Simulation summary

* gaseous Ru(dmbd)(CO)3, name: tricarbonyl(2,3-dimethylbutadiene)ruthenium: binary-encounter-Bethe (BEB) theory on G0W0 levels//ωB97X-D3(BJ) (remark: not checked against measurements) maximum total electron ionization cross section σ_max 31.3 Å², electron impact energy at maximum σ_ion 78 eV
* gaseous GaHF, name: fluorohydridogallium: binary-encounter-Bethe (BEB) theory on Hartree-Fock orbitals with an ωB97M-V threshold (remark: this method missed its lab check) maximum total electron ionization cross section σ_max 4.30 Å²
* gaseous HfEt(NMe2), name: (dimethylamido)(ethyl)hafnium: binary-encounter-Bethe (BEB) theory on G0W0 levels//ωB97X-D3(BJ) (remark: not checked against measurements; the spin-orbit correction may lower a closed shell slightly too much) maximum total electron ionization cross section σ_max 21.6 Å², electron impact energy at maximum σ_ion 64 eV
* gaseous SeCl, name: selenium monochloride: binary-encounter-Bethe (BEB) theory on G0W0 levels//ωB97X-D3(BJ) (remark: this method missed its lab check) maximum total electron ionization cross section σ_max 7.84 Å²
* gaseous Nb(SH)4, name: tetrakis(sulfanyl)niobium: binary-encounter-Bethe (BEB) theory on G0W0 levels//ωB97X-D3(BJ) (remark: not checked against measurements) maximum total electron ionization cross section σ_max 22.7 Å², electron impact energy at maximum σ_ion 60 eV
* gaseous GaH(OEt), name: ethoxohydridogallium: binary-encounter-Bethe (BEB) theory on Hartree-Fock orbitals with an ωB97M-V threshold (remark: this method missed its lab check) maximum total electron ionization cross section σ_max 10.2 Å²
* gaseous Co(CO)2(NO)(PMe3), name: dicarbonyl(nitrosyl)(trimethylphosphine)cobalt: binary-encounter-Bethe (BEB) theory on Hartree-Fock orbitals with an ωB97M-V threshold (remark: not checked against measurements; its ionization threshold is unsure; spin-contaminated) maximum total electron ionization cross section σ_max 21.4 Å², electron impact energy at maximum σ_ion 91 eV
* gaseous ReS2, name: rhenium disulfide: binary-encounter-Bethe (BEB) theory on G0W0 levels//ωB97X-D3(BJ) (remark: not checked against measurements) maximum total electron ionization cross section σ_max 13.6 Å², electron impact energy at maximum σ_ion 61 eV
* gaseous AlH3(NMe3), name: trihydrido(trimethylamine)aluminium: binary-encounter-Bethe (BEB) theory on Hartree-Fock orbitals with an ωB97M-V threshold (remark: this method missed its lab check) maximum total electron ionization cross section σ_max 14.5 Å²
* gaseous GeOBr, name: bromooxogermanium: binary-encounter-Bethe (BEB) theory on G0W0 levels//ωB97X-D3(BJ) (remark: this method missed its lab check) maximum total electron ionization cross section σ_max 8.96 Å²
* gaseous Ni(dmap), name: (1-dimethylamino-2-propoxo)nickel: binary-encounter-Bethe (BEB) theory on G0W0 levels//ωB97X-D3(BJ) (remark: not checked against measurements) maximum total electron ionization cross section σ_max 23.9 Å², electron impact energy at maximum σ_ion 84 eV
* gaseous W(CO)3, name: tricarbonyltungsten: binary-encounter-Bethe (BEB) theory on G0W0 levels//ωB97X-D3(BJ) (remark: not checked against measurements) maximum total electron ionization cross section σ_max 16.4 Å², electron impact energy at maximum σ_ion 78 eV
* gaseous GeH2(CF3), name: dihydrido(trifluoromethyl)germanium: binary-encounter-Bethe (BEB) theory on Hartree-Fock orbitals with an ωB97M-V threshold (remark: this method missed its lab check) maximum total electron ionization cross section σ_max 7.83 Å²
* gaseous BaMe, name: methylbarium: binary-encounter-Bethe (BEB) theory on G0W0 levels//ωB97X-D3(BJ) (remark: this method missed its lab check; too low, as an outer core shell is left out) maximum total electron ionization cross section σ_max 11.3 Å²
* gaseous SbH2(OiPr), name: dihydrido(isopropoxo)antimony: binary-encounter-Bethe (BEB) theory on Hartree-Fock orbitals with an ωB97M-V threshold (remark: this method missed its lab check) maximum total electron ionization cross section σ_max 14.6 Å²
* gaseous SiI(NMe2)2, name: bis(dimethylamido)iodosilicon: binary-encounter-Bethe (BEB) theory on Hartree-Fock orbitals with an ωB97M-V threshold (remark: this method missed its lab check) maximum total electron ionization cross section σ_max 23.3 Å²